Calculated properties

orthorhombic Cu2CdSnTe2Se2 [Fmm2] was studied in r²SCAN+rVV10, where its net magnetic moment μ equals 0.0 Bohr magnetons per atom.

Ag8Cd3MnSn4Te12SeS3 [Pm] was studied in r²SCAN+rVV10, where its net magnetic moment μ equals 0.0 Bohr magnetons per atom.

Within DFT-r2SCAN, monoclinic K2Cu2ThS4 [C2/m] is found to have a net magnetic moment μ of 0.0 Bohr magnetons per atom.

rhombohedral AgRhSe2 [R3m] was studied in r²SCANh, where its net magnetic moment μ equals 0.0 Bohr magnetons per atom.

Within DFT-r2SCAN, orthorhombic Li2Mg30Zn8O39 [Cmmm] is found to have a net magnetic moment μ of 0.0 Bohr magnetons per atom.

Within DFT-r2SCAN, orthorhombic Cr4GaB4 [Pmmm] is found to have a net magnetic moment μ of 0.0 Bohr magnetons per atom.

Within DFT-r2SCAN, trigonal Mg3Be10N8 [P-3m1] is found to have a net magnetic moment μ of 0.0 Bohr magnetons per atom.

RbScHf2Se6 [P-31m] was studied in DFT-r2SCAN, where its net magnetic moment μ equals 0.0 Bohr magnetons per atom.

Within r²SCAN+rVV10, rhombohedral Pt7AuSb16 [R-3] is found to have a net magnetic moment μ of 0.0 Bohr magnetons per atom.

LiGdCu8Mg2Si4Te4Se12 [Pm] was studied in HSEsol (remark: the magnetic order is undecided), where its net magnetic moment μ equals 0.0 Bohr magnetons per atom.

Within r²SCAN0, monoclinic Cs15Ca16AuI16Br32 [Cm] is found to have a net magnetic moment μ of 0.0 Bohr magnetons per atom.

rock salt tin(II) sulfide was studied in r²SCAN+rVV10, where its net magnetic moment μ equals 0.0 Bohr magnetons per atom.

Within DFT-r2SCAN, rhombohedral KTa(BO3)2 [R-3] is found to have a net magnetic moment μ of 0.0 Bohr magnetons per atom.

Na16Hg3Te8 [R3m] was studied in r²SCAN+rVV10, where its net magnetic moment μ equals 0.0 Bohr magnetons per atom.

orthorhombic Pd3Se [Cmcm] was studied in DFT-r2SCAN, where its net magnetic moment μ equals 0.0 Bohr magnetons per atom.

Within DFT-r2SCAN, rhombohedral BaGdO2 [R-3m] is found to have a net magnetic moment μ of 0.0 Bohr magnetons per atom.

orthorhombic Zr2TiSi4SbSe [Amm2] was studied in DFT-r2SCAN, where its net magnetic moment μ equals 0.0 Bohr magnetons per atom.

orthorhombic Na3CrO4 [Pmn21] was studied in DFT-r2SCAN (remark: the magnetic order is undecided), where its net magnetic moment μ equals 0.1 Bohr magnetons per atom.

Within DFT-r2SCAN, Sc6Hf4C8Bi [P2/m] is found to have a net magnetic moment μ of 0.0 Bohr magnetons per atom.

Within r²SCAN+rVV10, tetragonal MgZn3Te4 [I-42m] is found to have a net magnetic moment μ of 0.0 Bohr magnetons per atom.

tetragonal BaLa2Te4 [I-42d] was studied in r²SCAN+rVV10, where its net magnetic moment μ equals 0.0 Bohr magnetons per atom.

Within HSEsol, orthorhombic PtSc24Te12S23 [Pmm2] is found to have a net magnetic moment μ of 0.0 Bohr magnetons per atom.

Ni2RuRe3O11F [Pmma] was studied in DFT-r2SCAN, where its net magnetic moment μ equals 0.1 Bohr magnetons per atom.

orthorhombic RbSbS3 [Pbcm] was studied in r²SCAN+rVV10, where its net magnetic moment μ equals 0.0 Bohr magnetons per atom.